First-principles data

Cd3ZnS3Se [R3m], +1.6% isotropic strain within the (10-10) plane / Stillinger-Weber (force field) / lowest optical phonon at the zone centre (negative if imaginary): 117.6 cm⁻¹
BiSBr, sheet / MS2 / ionization potential: 6.82 eV
B3N2P [Imm2] / PET-MAD-S 1.6 (machine-learned potential) / formation energy: -0.59 eV/atom
orthorhombic zinc monoantimonide, uniaxial strain ε = +2% along [100] / MACE-MPA-0+D3(BJ) (machine-learned potential) / energy relative to the unstrained cell: 1.594 meV/atom / uniaxial stress, positive in tension: 1.052 GPa
Ru3ZrN4 [C2/m] / PBEsol / volume: 10.0 Å³/atom
Al2Sc3N5 [C2/m] / r2SCAN (remark: doubtful: it includes the strain energy of another functional's geometry) / formation energy: -1.80 eV/atom
AgP2BiSe6, isolated sheet / HSE06@PBE / calculated band gap: 2.36 eV
fluorite-type CoSi2 [Fm-3m] / LDA (remark: without LO-TO splitting) / highest zone-center phonon: 349 cm-1
Sr2ZrTiO6 [I4/m], uniaxial strain ε = -1% along [001] / r2SCAN / energy relative to the unstrained cell: 1.196 meV/atom / uniaxial stress, positive in tension: -3.014 GPa
Hf2ZrS3Se3, sheet, +2% uniaxial strain along a shortest lattice vector / PBEsol / hole mass (harmonic mean over directions): 0.206 m_e / energy relative to the unstrained cell: 3.364 meV/atom / uniaxial stress, positive in tension: 1.413 N/m
GeSi2N4 [Pm], +2% biaxial strain in the (001) plane, other dimensions held / PBEsol / calculated band gap: 2.88 eV
Hf2TiNbO8 [P2] / CHGNet 0.3.0 (machine-learned potential) / bulk modulus: 144 GPa
Hf2Zr2TiN5 [Immm], -1% biaxial strain in the (010) plane / PBEsol / density of states within about 0.2 eV of the Fermi level: 0.320 states/eV per atom / energy relative to the unstrained cell: 4.864 meV/atom / mean in-plane stress, positive in tension: -6.921 GPa
PdFe3 [Cmmm] / PW91 / magnetic moment: 2.07 μB/atom
HfTiSi2 [P21/m], uniaxial strain ε = -2.4% along [100] / PET-OMAD-S (machine-learned potential) / energy relative to the unstrained cell: 7.902 meV/atom / uniaxial stress, positive in tension: -6.868 GPa
DyY [P-6m2], uniaxial strain ε = +2.4% along [0001] / LDA / volume: 29.2 Å³/atom